We ran r²SCAN+U on Rb$_2$KFeF$_6$ [Fm$\bar{3}$m, No. 225] and found that its D$_{calc}$ is 3.61 g/cm^3 and its energy above the convex hull of competing phases is -25 meV per atom. We ran r²SCAN on RaBaZr$_2$O$_6$ [Fm$\bar{3}$m, No. 225] and found that its atomic volume is 15.1 Å³/atom. When Mn$_2$PtO$_6$ [C2/m, No. 12] is calculated with r²SCAN, the atomic volume is 9.7 Å³/atom. We ran r²SCAN on U$_7$As$_2$N$_{10}$ [P$\bar{3}$m1, No. 164] and found that its theoretical band gap is 0.00 eV.